When Al3NiTi [P3m1] is calculated with PBEsol+DMFT, the largest lasting moment of a d shell in the paramagnet is 0.303 μB, the largest instantaneous moment of a d shell is 1.698 μB and the mass enhancement of the quasiparticles is 1.219.
When AlCaIrTi [P4/nmm] is calculated with DFT (r2SCAN), the volume is 17 Å³ per atom.
When Al6AsSb5 [Cm] is calculated with DFT (PBEsol), the volume is 28 Å³ per atom.
We ran MACE-MPA-0 (machine-learned potential) on CuNi2Ti5 [P42/mmc] and found that its bulk modulus is 127 GPa.
We ran DFT (r2SCAN) on Sc2NbMo3 [R-3m] and found that its elastic constant C33 is 223.8 GPa, its elastic constant C44 is 37.62 GPa, its Poisson's ratio (Hill average) is 0.370, its longitudinal speed of sound in a polycrystal is 5.515 km/s, its transverse speed of sound in a polycrystal is 2.506 km/s and its elastic Debye temperature is 317.2 K.
We ran DFT (PBEsol) on Al3Ga3S6Se2Te [Cm] (+3% biaxial (001) strain at constant perpendicular cell length) and found that its hole mass (harmonic mean over directions) is 0.808 m_e, its energy relative to the unstrained cell is 10.36 meV/atom and its mean in-plane stress, positive in tension is 2.398 GPa.
We ran HSE06+D3 on C4H3OsO4P [Cc] (on the lattice of C4H3FeO4P) and found that its mean electron mass is 2.77 electron masses.
When IrPtNi2Al4 [I4mm] (+3% uniaxial strain along [110]) is calculated with AM05, the density of states within about 0.2 eV of the Fermi level is 0.471 states/eV per atom.
We ran PBEsol+DMFT on Co2GeNi [P4/mmm] and found that its largest lasting moment of a d shell in the paramagnet is 0.776 μB, its largest instantaneous moment of a d shell is 1.567 μB and its mass enhancement of the quasiparticles is 2.193.
When BFe2Ni [I-4] (+1% axial strain in the [001] direction) is calculated with hybrid DFT (HSE06), the density of states within about 0.4 eV of the Fermi level is 0.326 states/eV per atom, the spin polarisation near the Fermi level is -38.36 % and the largest spin moment on one atom is 3.136 μB.
We ran DFT (PBEsol) on AlMn2Pb [P4/mmm] (remark: without LO-TO splitting) and found that its top optical phonon is 309 cm⁻¹.
When AlCuMnPt [F-43m] (FM configuration) is calculated with DFT (LDA), the density of states within about 0.4 eV of the Fermi level is 0.469 states/eV per atom, the spin polarisation near the Fermi level is -12.13 % and the largest spin moment on one atom is 3.169 μB.
We ran TM on BiSSn [C2/m] (at 3 GPa) and found that its density of states within about 0.2 eV of the Fermi level is 0.224 states/eV per atom.
We ran HISS on CrSn3 [I4/mmm] and found that its theoretical band gap is 0.0 eV.
We ran r2SCAN0 on HScSeTe [Cmc21] and found that its theoretical smallest direct gap is 2.414 eV.
We ran r2SCAN+SOC on Ca5Cd [C2/m] and found that its density of states within about 0.2 eV of the Fermi level is 0.977 states/eV per atom.
We ran hybrid DFT (HSE06) on CaCoS6Sr2 [P21/c] (FM state) and found that its largest spin moment on one atom is 0.212 μB.
We ran rVV10 on ordered PdSe0.5S1.5 [P21] and found that its volume is 20 Å³ per atom.
We ran hybrid DFT (HSE06) on Cu3Sn2Sb [P4/mmm] (remark: doubtful) and found that its density of states within about 0.2 eV of the Fermi level is 0.321 states/eV per atom.
When S3Sc4 [Cmmm] (+2.25% [010]/[100] shear strain) is calculated with PET-MAD-S 1.6 (machine-learned potential), the energy relative to the unstrained cell is 1.553 meV/atom and the shear stress is 1.137 GPa.
We ran M06-SX on CaMn2O5 [Pmmn] (+2% axial strain in the [001] direction) and found that its theoretical band gap is 2.2 eV.
When As5Ga6P [C2] (+1% axial strain in the [100] direction) is calculated with DD-RSH-CAM, the theoretical band gap is 1.5 eV.
When Lu6In2O [Fm-3m] (-1% biaxial strain in the (001) plane) is calculated with DFT (PBEsol), the volume is 22 Å³ per atom.
When hcp Co [P63/mmc] (-2.4% axial strain in the [1-100] direction) is calculated with MEAM (force field), the energy relative to the unstrained cell is 5.063 meV/atom and the uniaxial stress, positive in tension is -6.151 GPa.
When Co6Cu [C2/m] is calculated with DFT (PBEsol), the energy of formation is 0.1 eV per atom.
We ran DFT (r2SCAN) on Rh4NiAg5 [P3m1] and found that its density of states within about 0.2 eV of the Fermi level is 0.811 states/eV per atom, its spin polarisation near the Fermi level is -17.42 % and its largest spin moment on one atom is 0.906 μB.
When Cs2F4Mn [I4/mmm] is calculated with DFT (r2SCAN), the energy of formation is -3.0 eV per atom.
We ran rVV10 on CClN [R3m] and found that its energy of formation is 0.2 eV per atom.
When ordered Al0.5Ga0.5B2 [Fmm2] is calculated with DFT (r2SCAN), the density of states within about 0.4 eV of the Fermi level is 0.131 states/eV per atom and the energy relative to the Immm order is -5.233 meV/atom.
We ran rVV10 on C8H12P4 [P-1] (at 3 GPa) (remark: doubtful) and found that its hole mass (harmonic mean over directions) is 1.115 m_e.
When Al2AsIn3N4 [Imm2] is calculated with PET-OMat-S (machine-learned potential), the energy of formation is -0.3 eV per atom.
When FeGaO6Zn3 [R3m] is calculated with DFT (PBEsol), the volume is 11 Å³ per atom.